According to hybrid DFT (HSE06), NaAl(SO4)2 [C2/m, No. 12] has a calculated least direct gap of 8.19 eV.
According to r2SCAN+U, Cs2CoSiO4 [I-4, No. 82] has a calculated least direct gap of 3.76 eV.
According to hybrid DFT (HSE06), wulfenite (PbMoO4) has a calculated least direct gap of 3.89 eV.
At the HSEsol level, ZrGe2O6 [P-31m, No. 162] shows a calculated least direct gap of 5.57 eV, a calculated band gap with spin-orbit coupling of 5.38 eV, a density of 6.02 g/cm³ and an energy above competing phases of 40 meV/atom.
According to hybrid DFT (HSE06), intermetallic RuSn [P213, No. 198] has a calculated least direct gap of 0.54 eV.
At the hybrid DFT (HSE06) level, Ba3SiI2 [Fddd] shows a calculated least direct gap of 0.58 eV and a calculated band gap with spin-orbit coupling of 0.57 eV.
Experiment gives MgSe (Fm-3m) a density of 4.21 g/cm³ (rock salt). Experiment gives MgSe (zinc blende, F-43m) a band gap of 4.05 eV (300 K). At the hybrid DFT (HSE06) level, rocksalt MgSe shows a calculated least direct gap of 3.54 eV, a calculated band gap with spin-orbit coupling of 2.51 eV, a density of 4.20 g/cm³ and an energy above competing phases of 16 meV/atom.
According to hybrid DFT (HSE06), lithium tungsten oxide (Li3WO4) [P2/c, No. 13] has a calculated least direct gap of 1.28 eV and a calculated band gap with spin-orbit coupling of 0.96 eV.